When the bound B–vacancy pair, with the vacancy on the Si site, in Ni3Si (trinickel silicide) in Pm-3m (B in 12-fold Ni coordination) is calculated with DFT (r2SCAN), the vibrational energy ħω of B in the fixed host (lowest of three modes) is 26 meV, the vibrational energy ħω of B in the fixed host (middle of three modes) is 28 meV and the vibrational energy ħω of B in the fixed host (highest of three modes) is 28 meV.

When the B_i defect in RhAl (rhodium aluminide) in Pm-3m (most stable position, B coordination: 2 Rh + 4 Al) is calculated with DFT (r2SCAN), the vibrational energy ħω of B in the fixed host (lowest of three modes) is 61 meV, the vibrational energy ħω of B in the fixed host (middle of three modes) is 61 meV and the vibrational energy ħω of B in the fixed host (highest of three modes) is 126 meV.

We ran DFT (r2SCAN) on interstitial boron (B_i) diffusion in WSi2 (tungsten disilicide) in I4/mmm (B at the maximum of the energy profile for [001] diffusion, with 4 Si and 2 W as neighbors) and found that its vibrational energy ħω of B in the fixed host (lower of two modes across the path) is 86 meV and its vibrational energy ħω of B in the fixed host (higher of two modes across the path) is 90 meV.